Computed values

| crystal | system | theory | remark | result |
|---|---|---|---|---|
| S segregated to the coincidence interface between Mo(110) and Ti(0001) | 1 solute per 1.05 nm², 15:14 surface unit cell match, twist angle 0.4°, Ti strain 1.4% and -0.6% | r²SCAN | this method missed its lab check; an idealized interface, with no sites tried inside the Ti; the partner has distorted; a lower, rearranged form isn't counted; the host has moments that may be an artifact | Rice-Wang change in the work of separation per solute atom (negative if embrittling) (solute on the Ti fracture surface) -1.25 eV; change in the work of separation per area (solute on the Ti fracture surface) -0.19 J/m² |
| Ti substituting for Si at the coincidence interface of Si-terminated CoSi2(111) with Ru(0001) | one solute atom per 0.86 nm², matched at 7:13 surface cells, rotated by 5.2°, Ru strained by 2% and 2% | GGA-PBEsol | the same calculation in r2SCAN missed its lab check; an idealized interface, with no sites tried inside the Ru; the conductor would break within itself first | Rice-Wang change in the work of separation per solute atom (negative if embrittling) (solute on the CoSi2 fracture surface) 0.24 eV |
| Al at the Rh(111)/β-Si3N4(0001) coincidence interface | solute coverage 1 atom per 1.56 nm², 25:3 coincidence cell, 30° rotation, Si3N4 strained 2% and 2% | r²SCAN | this method missed its lab check; an idealized interface, with no sites tried inside the Si3N4; the fracture surfaces are metastable; the host has moments that may be an artifact; includes a transfer of charge that parted faces wouldn't have | Rice-Wang change in the work of separation per solute atom (negative if embrittling) (solute on the Si3N4 fracture surface) 0.92 eV; change in the work of separation per area (solute on the Si3N4 fracture surface) 0.09 J/m² |
| Co at the Σ3 (112)[1-10] symmetric tilt grain boundary in fcc Rh | one solute atom per 0.71 nm² | RPBE | only its sign in r2SCAN was checked against measurements | Rice-Wang change in the work of separation per solute atom (negative if embrittling) (solute left where the cleavage finds it) 0.01 eV |
| Ni at the Ru(0001)/O-terminated α-quartz SiO2(0001) coincidence interface | solute coverage 1 atom per 0.82 nm², 13:4 coincidence cell, 13.9° rotation, SiO2 strained -0.9% and -0.9% | RPBE | the same calculation in r2SCAN missed its lab check; an idealized interface, with no sites tried inside the SiO2; the fracture surfaces are metastable; the bare oxygen-rich face may have a lower form | Rice-Wang change in the work of separation per solute atom (negative if embrittling) (solute on the Ru fracture surface) -0.58 eV |
| substitutional Ni on the Al site at the Σ3 (112)[1-10] symmetric tilt grain boundary of CsCl-type RhAl | 1 solute atom per 0.87 nm² | r²SCAN | not checked against measurements | Rice-Wang change in the work of separation per solute atom (negative if embrittling) (solute at its most stable site on either fracture surface) 0.67 eV; change in the work of separation per area (solute at its most stable site on either fracture surface) 0.12 J/m²; free-surface segregation energy from a substitutional site in bulk RhAl (negative if bound) (solute at its most stable site on either fracture surface) 0.42 eV |
| Mn substituting for Co at the Σ9 (221)[1-10] symmetric tilt grain boundary in fluorite CoSi2 | 1 solute atom per 1.27 nm² | r²SCAN | not checked against measurements; a lower, rearranged form isn't counted; the fracture surfaces are metastable | Rice-Wang change in the work of separation per solute atom (negative if embrittling) (solute left where the cleavage finds it) 0.12 eV; change in the work of separation per area (solute left where the cleavage finds it) 0.02 J/m²; free-surface segregation energy from a substitutional site in bulk CoSi2 (negative if bound) (solute left where the cleavage finds it) -0.47 eV |
| S substituting for Mo at the coincidence interface of tetragonal MoSi2(110) with TiN(001) | solute coverage 1 atom per 1.06 nm², 6:12 coincidence cell, 1.7° rotation, TiN strained 2.7% and -3.8% | r²SCAN | this method missed its lab check; an idealized interface, with no sites tried inside the TiN | Rice-Wang change in the work of separation per solute atom (negative if embrittling) (solute on the MoSi2 fracture surface) -1.83 eV; change in the work of separation per area (solute on the MoSi2 fracture surface) -0.28 J/m² |
| Ti substituting for Sc at the coincidence interface of Al3Sc(111) with N-terminated TiN(111) | one solute atom per 0.87 nm², matched at 1:4 surface cells, rotated by 0°, TiN strained by -3.4% and -3.4% | RPBE | the same calculation in r2SCAN missed its lab check; an idealized interface, with no sites tried inside the TiN; the conductor would break within itself first | Rice-Wang change in the work of separation per solute atom (negative if embrittling) (solute on the TiN fracture surface) -1.84 eV |
| Al-substituted Si site at the coincidence heterointerface of Si-terminated CoSi2(111) with two-layer graphene | interfacial area of 1.10 nm² per solute, 3:7 surface-cell matching, rotated 10.9°, strains of 0.1% and 0.1% applied to the graphene | r2SCAN+rVV10 | the same calculation in r2SCAN missed its lab check; an idealized interface, with no sites tried inside the graphene | Rice-Wang change in the work of separation per solute atom (negative if embrittling) (solute on the CoSi2 fracture surface) 0.00 eV; change in the work of separation per area (solute on the CoSi2 fracture surface) 0.00 J/m² |
| substitutional Mg on the Al site at the Σ3 (112)[1-10] symmetric tilt grain boundary of CsCl-type IrAl | 1 solute atom per 0.88 nm² | r²SCAN | not checked against measurements | Rice-Wang change in the work of separation per solute atom (negative if embrittling) (solute at its most stable site on either fracture surface) 0.17 eV; change in the work of separation per area (solute at its most stable site on either fracture surface) 0.03 J/m²; free-surface segregation energy from a substitutional site in bulk IrAl (negative if bound) (solute at its most stable site on either fracture surface) 0.25 eV |
| silicon substituted for aluminum at the (112)[1-10] symmetrical tilt grain boundary in theta-CuAl2 | 1 solute atom per 0.83 nm² | RPBE | not checked against measurements; the fracture surfaces are metastable | Rice-Wang change in the work of separation per solute atom (negative if embrittling) (solute left where the cleavage finds it) -0.31 eV |